Relaxed structures from a DFT study of Re on Si's site at the 90° Shockley partial in Si (Fd-3m)

They can include metastable forms and reference structures, such as a clean host or a free molecule. Learned potentials proposed many of the starting structures, and made any amorphous part.

The defect in the dipole's cell (ReSi575, charge +1), relaxed in r2SCAN:
576
Lattice="18.8602 -18.9094 0.0129 21.0645 18.9094 -0.0214 0 0 15.3992" pbc="T T T"
Si 19.626 -16.151 0.015
Si 21.819 -15.349 0.018
Si 15.041 -13.02 0.012
Si 21.73 -12.989 0.012
Si 17.268 -12.217 0.014
Si 23.918 -12.159 0.009
Si 10.543 -9.877 0.018
Si 17.252 -9.848 0.011
Si 23.9 -9.814 0.006
Si 19.481 -9.058 0.009
Si 19.524 -6.694 0.01
Si 8.262 -5.885 0.011
Si 15.071 -5.902 0.006
Si 21.754 -5.9 0.005
Si 28.354 -5.915 0.007
Si 28.417 -3.574 0.021
Si 15.175 -3.534 0.005
Si 21.873 -3.541 0.008
Si 3.678 -2.758 0.018
Si 17.451 -2.76 0.006
Si 17.754 -0.409 0.016
Si 1.069 0.394 0.021
Si 19.996 0.395 0.001
Si 20.265 2.747 0.01
Si 26.994 2.722 0.013
Si 33.945 2.669 -0.009
Si 7.335 2.79 0.001
Si 13.744 2.892 0.016
Si 29.302 3.402 0.029
Si 22.513 3.542 0.014
Si 36.172 3.518 -0.005
Si 15.953 3.603 0.006
Si 29.353 5.807 0.025
Si 16.015 5.94 0.004
Si 22.621 5.902 0.009
Si 31.592 6.627 0.002
Si 18.226 6.706 0.001
Si 24.863 6.679 0.016
Si 24.895 9.046 0.007
Si 18.25 9.054 -0.002
Si 13.846 9.833 0.013
Si 20.458 9.846 -0.003
Si 27.13 9.827 0.016
Si 13.819 12.169 0.031
Si 20.422 12.204 -0.01
Si 27.105 12.203 0.002
Si 22.632 12.993 -0.007
Si 22.531 15.354 -0.013
Si 3.337 -0.399 0.078
Si 7.626 0.427 0.073
Si 13.354 0.609 0.265
Si 31.37 -0.415 0.876
Si 11.137 0.614 1.257
Si 11.724 -3.428 1.807
Si 33.517 -0.6 1.785
Si 10.575 2.865 1.759
Si 16.293 -16.151 1.929
Si 18.503 -15.352 1.938
Si 18.407 -12.992 1.935
Si 25.02 -12.954 1.92
Si 13.885 -12.261 1.939
Si 20.619 -12.201 1.934
Si 13.888 -9.867 1.93
Si 20.593 -9.842 1.931
Si 27.19 -9.807 1.9
Si 16.129 -9.067 1.938
Si 29.411 -9.077 1.914
Si 9.43 -9.045 1.944
Si 22.804 -9.04 1.931
Si 29.409 -6.754 1.915
Si 16.17 -6.689 1.941
Si 22.841 -6.687 1.93
Si 9.437 -6.64 1.932
Si 18.418 -5.909 1.936
Si 25.058 -5.902 1.919
Si 31.56 -5.865 1.924
Si 11.689 -5.828 1.87
Si 4.834 -3.535 1.946
Si 18.531 -3.544 1.942
Si 25.157 -3.548 1.926
Si 31.503 -3.479 1.879
Si 33.758 -2.911 1.904
Si 20.784 -2.752 1.931
Si 27.376 -2.774 1.944
Si 14.063 -2.704 1.91
Si 21.053 -0.398 1.932
Si 27.62 -0.415 1.93
Si 23.317 0.397 1.899
Si 37.662 0.396 1.876
Si 23.611 2.747 1.94
Si 4.068 2.762 1.932
Si 16.97 2.75 1.935
Si 32.713 3.375 1.93
Si 19.196 3.541 1.936
Si 25.893 3.506 1.95
Si 6.223 3.61 1.903
Si 12.71 3.728 1.919
Si 32.71 5.793 1.925
Si 19.3 5.898 1.929
Si 25.982 5.878 1.941
Si 12.732 6.036 1.925
Si 14.948 6.738 1.928
Si 21.523 6.694 1.932
Si 8.341 6.777 1.857
Si 28.266 9.026 1.94
Si 14.951 9.068 1.928
Si 21.559 9.056 1.925
Si 17.154 9.844 1.919
Si 23.783 9.845 1.928
Si 17.117 12.19 1.909
Si 23.758 12.212 1.922
Si 19.31 12.989 1.913
Si 25.982 13.008 1.926
Si 19.204 15.343 1.9
Si 21.393 16.145 1.907
Si 21.048 18.502 1.904
Si 7.059 -2.707 1.956
Si 14.536 -0.375 2.012
Si 4.47 0.414 1.998
Si 16.758 0.395 1.964
Si 30.355 2.678 2.035
Si 28.247 6.624 1.962
Si 6.784 -0.341 2.106
Si 29.797 0.383 2.394
Si 11.237 -0.343 3.466
Si 9.464 3.685 3.693
Si 26.09 -9.063 3.833
Si 12.776 -9.033 3.848
Si 26.098 -6.734 3.845
Si 12.796 -6.633 3.826
Si 28.313 -6.024 3.838
Si 24.09 -2.755 3.849
Si 10.663 -2.651 3.755
Si 36.625 -0.407 3.811
Si 1.077 0.402 3.835
Si 26.534 0.373 3.831
Si 34.36 0.379 3.753
Si 33.984 2.728 3.835
Si 13.685 2.78 3.827
Si 36.209 3.542 3.836
Si 15.995 5.897 3.847
Si 9.446 6.011 3.76
Si 18.21 6.681 3.849
Si 11.641 6.777 3.844
Si 18.241 9.034 3.839
Si 11.637 9.098 3.844
Si 20.449 9.835 3.848
Si 13.841 9.866 3.829
Si 13.812 12.209 3.82
Si 20.417 12.194 3.838
Si 27.148 12.254 3.847
Si 16.022 12.948 3.843
Si 22.624 12.986 3.843
Si 22.518 15.345 3.833
Si 18.106 16.146 3.824
Si 19.629 -16.146 3.864
Si 21.821 -15.345 3.867
Si 15.061 -13.003 3.859
Si 21.724 -12.992 3.86
Si 17.284 -12.211 3.861
Si 23.92 -12.193 3.854
Si 10.547 -9.871 3.866
Si 17.262 -9.845 3.859
Si 23.889 -9.848 3.853
Si 19.487 -9.059 3.857
Si 19.527 -6.697 3.857
Si 15.059 -5.872 3.865
Si 21.752 -5.902 3.854
Si 8.325 -5.804 3.865
Si 28.341 -3.715 3.852
Si 34.814 -3.626 3.858
Si 15.137 -3.495 3.872
Si 21.863 -3.545 3.855
Si 8.312 -3.388 3.855
Si 3.656 -2.764 3.859
Si 30.473 -2.826 3.934
Si 17.433 -2.746 3.869
Si 3.316 -0.405 3.863
Si 17.733 -0.395 3.93
Si 24.314 -0.399 3.85
Si 13.437 0.422 3.906
Si 20.003 0.394 3.89
Si 20.271 2.748 3.865
Si 26.985 2.707 3.899
Si 7.288 2.894 3.856
Si 15.904 3.545 3.854
Si 22.517 3.542 3.862
Si 29.349 5.834 3.924
Si 22.628 5.907 3.857
Si 31.604 6.635 3.858
Si 24.872 6.691 3.859
Si 24.91 9.066 3.853
Si 27.151 9.861 3.856
Si 29.317 3.44 3.991
Si 7.693 0.602 4.124
Si 29.893 -0.612 4.564
Si 9.901 0.605 5.122
Si 27.702 -0.605 5.591
Si 10.44 2.851 5.625
Si 11.716 -3.435 5.741
Si 33.447 -0.429 5.72
Si 37.728 0.407 5.73
Si 8.351 6.749 5.71
Si 14.932 9.043 5.746
Si 19.219 15.342 5.747
Si 16.293 -16.148 5.791
Si 18.502 -15.355 5.793
Si 18.407 -12.994 5.791
Si 25.014 -12.945 5.794
Si 13.938 -12.204 5.787
Si 20.617 -12.207 5.789
Si 13.915 -9.829 5.773
Si 20.586 -9.849 5.786
Si 27.192 -9.826 5.754
Si 22.795 -9.058 5.778
Si 29.399 -9.061 5.78
Si 9.431 -9.046 5.793
Si 16.151 -9.047 5.783
Si 16.186 -6.679 5.781
Si 22.822 -6.71 5.782
Si 29.4 -6.738 5.783
Si 9.437 -6.645 5.787
Si 31.606 -5.994 5.789
Si 18.432 -5.904 5.783
Si 25.033 -5.939 5.772
Si 11.685 -5.832 5.765
Si 31.584 -3.672 5.8
Si 25.1 -3.603 5.78
Si 4.814 -3.548 5.78
Si 18.546 -3.544 5.785
Si 27.31 -2.893 5.767
Si 33.715 -2.795 5.757
Si 7.026 -2.707 5.771
Si 14.026 -2.698 5.821
Si 20.798 -2.75 5.786
Si 21.086 -0.399 5.808
Si 4.295 0.405 5.825
Si 23.326 0.404 5.801
Si 16.956 2.746 5.787
Si 4.064 2.771 5.783
Si 23.605 2.756 5.796
Si 19.189 3.534 5.785
Si 25.875 3.53 5.801
Si 32.858 3.518 5.796
Si 6.226 3.628 5.799
Si 12.655 3.583 5.751
Si 12.699 5.93 5.755
Si 19.297 5.895 5.779
Si 25.973 5.898 5.794
Si 32.781 5.89 5.781
Si 14.911 6.7 5.757
Si 21.523 6.686 5.781
Si 28.225 6.677 5.815
Si 21.557 9.049 5.775
Si 28.257 9.059 5.791
Si 17.147 9.807 5.762
Si 23.781 9.836 5.778
Si 17.126 12.147 5.752
Si 23.75 12.203 5.769
Si 19.31 12.983 5.758
Si 25.973 12.995 5.771
Si 21.408 16.146 5.759
Si 21.115 18.512 5.756
Si 6.512 -0.374 5.884
Si 16.606 0.402 5.858
Si 30.635 2.694 5.891
Si 14.278 -0.337 5.952
Si 31.271 0.391 6.127
Si 9.808 -0.375 7.31
Si 34.831 -3.643 7.647
Si 10.411 -2.682 7.597
Si 26.802 0.341 7.613
Si 34.516 0.371 7.627
Si 9.459 3.674 7.585
Si 9.435 5.997 7.638
Si 19.623 -16.151 7.725
Si 21.817 -15.351 7.723
Si 15.063 -12.997 7.719
Si 21.728 -12.991 7.715
Si 17.286 -12.204 7.719
Si 23.916 -12.163 7.711
Si 10.549 -9.861 7.721
Si 17.261 -9.836 7.715
Si 23.896 -9.819 7.707
Si 12.786 -9.052 7.701
Si 19.488 -9.051 7.712
Si 26.105 -9.037 7.68
Si 12.819 -6.667 7.678
Si 19.527 -6.688 7.714
Si 26.132 -6.697 7.696
Si 8.262 -5.884 7.711
Si 15.076 -5.896 7.708
Si 21.756 -5.898 7.71
Si 28.346 -5.934 7.708
Si 28.397 -3.592 7.718
Si 8.185 -3.51 7.699
Si 15.179 -3.53 7.709
Si 21.873 -3.536 7.717
Si 3.676 -2.757 7.722
Si 17.456 -2.756 7.711
Si 24.111 -2.747 7.71
Si 17.767 -0.407 7.729
Si 24.483 -0.403 7.678
Si 36.722 -0.412 7.666
Si 20.016 0.393 7.724
Si 20.268 2.746 7.716
Si 27.031 2.704 7.692
Si 34.007 2.707 7.724
Si 7.332 2.79 7.7
Si 13.741 2.892 7.714
Si 29.336 3.449 7.748
Si 22.515 3.539 7.721
Si 36.217 3.546 7.71
Si 15.949 3.607 7.701
Si 29.36 5.842 7.723
Si 16.01 5.946 7.692
Si 22.621 5.9 7.713
Si 31.608 6.648 7.706
Si 11.64 6.742 7.676
Si 18.224 6.706 7.701
Si 24.864 6.677 7.72
Si 24.894 9.046 7.709
Si 11.64 9.065 7.679
Si 18.247 9.053 7.696
Si 13.858 9.796 7.682
Si 20.455 9.848 7.696
Si 27.128 9.834 7.718
Si 13.848 12.117 7.681
Si 20.42 12.205 7.69
Si 27.103 12.209 7.702
Si 16.032 12.93 7.664
Si 22.63 12.996 7.695
Si 22.529 15.356 7.692
Si 18.119 16.133 7.668
Si 30.612 -2.87 7.766
Si 3.332 -0.399 7.794
Si 1.063 0.394 7.754
Si 7.622 0.426 7.772
Si 13.352 0.609 7.964
Si 31.18 -0.634 8.258
Si 11.135 0.613 8.954
Si 33.328 -0.629 9.369
Si 11.723 -3.426 9.508
Si 10.574 2.864 9.457
Si 18.406 -12.995 9.644
Si 25.017 -12.959 9.622
Si 13.888 -12.257 9.642
Si 20.618 -12.202 9.639
Si 13.891 -9.864 9.634
Si 20.595 -9.842 9.635
Si 27.184 -9.82 9.602
Si 16.131 -9.064 9.642
Si 29.4 -9.092 9.619
Si 9.431 -9.042 9.648
Si 22.805 -9.039 9.634
Si 29.402 -6.771 9.622
Si 16.173 -6.686 9.644
Si 22.846 -6.686 9.634
Si 9.437 -6.638 9.633
Si 31.623 -6.096 9.638
Si 18.422 -5.906 9.641
Si 25.064 -5.9 9.624
Si 11.69 -5.826 9.572
Si 31.644 -3.799 9.619
Si 4.832 -3.535 9.649
Si 18.537 -3.54 9.648
Si 25.172 -3.546 9.636
Si 33.779 -2.917 9.585
Si 14.063 -2.703 9.611
Si 20.793 -2.747 9.641
Si 23.402 0.386 9.631
Si 23.635 2.742 9.637
Si 4.067 2.76 9.636
Si 16.966 2.759 9.635
Si 32.725 3.386 9.641
Si 19.194 3.543 9.638
Si 25.92 3.487 9.641
Si 6.221 3.606 9.605
Si 12.708 3.727 9.618
Si 32.715 5.801 9.628
Si 19.297 5.9 9.629
Si 25.992 5.867 9.637
Si 12.731 6.035 9.623
Si 14.948 6.732 9.622
Si 21.521 6.695 9.633
Si 8.337 6.766 9.559
Si 28.266 9.033 9.639
Si 14.955 9.057 9.62
Si 21.555 9.057 9.625
Si 17.153 9.842 9.618
Si 23.78 9.845 9.629
Si 17.116 12.186 9.613
Si 23.755 12.211 9.623
Si 19.308 12.988 9.615
Si 25.98 13.008 9.628
Si 19.201 15.341 9.608
Si 21.389 16.144 9.617
Si 21.032 18.499 9.648
Si 16.29 -16.159 9.658
Si 18.5 -15.355 9.651
Si 27.396 -2.775 9.654
Si 7.058 -2.708 9.657
Si 14.536 -0.374 9.712
Si 21.106 -0.398 9.65
Si 27.676 -0.424 9.664
Si 4.473 0.413 9.706
Si 16.755 0.402 9.666
Si 37.635 0.384 9.657
Si 30.38 2.678 9.736
Si 28.249 6.635 9.664
Si 6.786 -0.342 9.809
Si 29.903 0.352 9.893
Si 11.236 -0.344 11.164
Si 9.465 3.68 11.393
Si 26.102 -9.048 11.534
Si 26.126 -6.71 11.547
Si 12.795 -6.636 11.528
Si 28.341 -5.977 11.548
Si 30.639 -2.978 11.541
Si 10.662 -2.65 11.455
Si 36.445 -0.439 11.531
Si 34.05 0.262 11.504
Si 13.683 2.782 11.526
Si 36.154 3.497 11.547
Si 9.445 6.005 11.461
Si 11.639 6.769 11.545
Si 18.237 9.036 11.543
Si 11.636 9.088 11.547
Si 24.911 9.061 11.549
Si 20.446 9.835 11.548
Si 20.412 12.193 11.54
Si 27.148 12.251 11.548
Si 16.017 12.949 11.545
Si 22.621 12.983 11.544
Si 22.514 15.341 11.538
Si 18.091 16.141 11.532
Si 19.633 -16.148 11.571
Si 21.825 -15.343 11.571
Si 15.032 -13.038 11.565
Si 21.728 -12.988 11.563
Si 17.262 -12.231 11.565
Si 23.925 -12.186 11.556
Si 10.545 -9.877 11.568
Si 17.253 -9.86 11.562
Si 23.899 -9.836 11.554
Si 19.481 -9.065 11.559
Si 12.772 -9.038 11.55
Si 19.529 -6.7 11.559
Si 15.056 -5.874 11.565
Si 21.758 -5.899 11.558
Si 8.324 -5.805 11.566
Si 28.405 -3.647 11.57
Si 34.8 -3.617 11.567
Si 15.135 -3.496 11.572
Si 21.88 -3.541 11.561
Si 8.312 -3.39 11.555
Si 3.653 -2.768 11.564
Si 17.43 -2.743 11.569
Si 24.113 -2.743 11.558
Si 3.322 -0.408 11.572
Si 17.736 -0.392 11.626
Si 24.447 -0.4 11.593
Si 1.085 0.401 11.55
Si 13.434 0.424 11.603
Si 20.011 0.395 11.584
Si 20.277 2.748 11.56
Si 27.014 2.707 11.599
Si 33.912 2.654 11.563
Si 7.29 2.89 11.556
Si 22.527 3.54 11.556
Si 15.9 3.552 11.556
Si 29.353 5.819 11.611
Si 15.991 5.905 11.553
Si 22.631 5.905 11.554
Si 31.596 6.629 11.561
Si 18.207 6.684 11.55
Si 24.876 6.685 11.554
Si 13.859 9.801 11.554
Si 27.151 9.859 11.558
Si 13.845 12.118 11.568
Si 26.727 0.351 11.652
Si 29.321 3.428 11.711
Si 7.7 0.601 11.824
Si 30.5 -0.687 11.932
Si 9.905 0.605 12.824
Si 10.442 2.85 13.327
Si 11.714 -3.437 13.44
Si 37.661 0.382 13.397
Si 8.351 6.746 13.41
Si 21.076 18.504 13.441
Si 16.27 -16.167 13.485
Si 18.487 -15.364 13.491
Si 18.399 -13.002 13.49
Si 25.016 -12.945 13.494
Si 13.887 -12.258 13.486
Si 20.613 -12.207 13.488
Si 13.891 -9.866 13.472
Si 20.591 -9.846 13.485
Si 27.191 -9.83 13.454
Si 9.428 -9.051 13.492
Si 16.131 -9.07 13.482
Si 29.395 -9.067 13.48
Si 22.803 -9.045 13.477
Si 16.176 -6.695 13.479
Si 22.846 -6.691 13.481
Si 29.395 -6.747 13.487
Si 9.435 -6.649 13.487
Si 31.603 -6.036 13.504
Si 18.423 -5.914 13.48
Si 25.062 -5.901 13.47
Si 11.683 -5.835 13.465
Si 31.595 -3.731 13.52
Si 4.817 -3.552 13.479
Si 18.542 -3.55 13.481
Si 25.173 -3.553 13.474
Si 20.796 -2.752 13.481
Si 27.387 -2.777 13.486
Si 33.689 -2.784 13.463
Si 7.028 -2.709 13.471
Si 14.023 -2.698 13.519
Si 28.041 -0.492 13.492
Si 32.914 -0.504 13.503
Si 21.091 -0.401 13.496
Si 4.311 0.405 13.521
Si 16.597 0.404 13.549
Si 23.336 0.402 13.484
Si 16.956 2.749 13.484
Si 4.07 2.771 13.482
Si 23.609 2.755 13.49
Si 32.704 3.395 13.495
Si 19.191 3.536 13.479
Si 25.878 3.53 13.494
Si 6.23 3.628 13.499
Si 12.656 3.582 13.453
Si 32.721 5.8 13.479
Si 12.7 5.928 13.458
Si 19.297 5.897 13.476
Si 25.974 5.896 13.489
Si 14.913 6.695 13.478
Si 21.524 6.687 13.477
Si 28.231 6.659 13.511
Si 14.934 9.037 13.487
Si 21.557 9.049 13.472
Si 28.258 9.045 13.49
Si 17.144 9.811 13.467
Si 23.782 9.833 13.475
Si 17.118 12.155 13.458
Si 23.752 12.199 13.467
Si 19.305 12.982 13.462
Si 25.974 12.992 13.47
Si 19.206 15.34 13.453
Si 21.398 16.143 13.46
Si 6.522 -0.375 13.583
Si 14.273 -0.336 13.648
Si 30.47 2.365 13.581
Re 30.457 -0.006 14.133
Si 9.812 -0.375 15.012
Si 30.52 -2.555 15.239
Si 34.376 0.326 15.226
Si 10.412 -2.683 15.297
Si 36.633 -0.421 15.319
Si 26.74 0.372 15.329
Si 9.462 3.676 15.286
Si 9.437 5.999 15.338
Si 12.777 -9.063 15.398
Si 26.108 -9.027 15.377
Si 12.815 -6.675 15.375
Si 26.14 -6.684 15.393
Si 34.8 -3.634 15.351
Si 8.187 -3.511 15.398
Si 24.111 -2.747 15.394
Si 24.442 -0.402 15.379
Si 11.643 6.743 15.376
Si 11.641 9.067 15.379
Si 16.019 12.94 15.37
Si 18.099 16.134 15.37
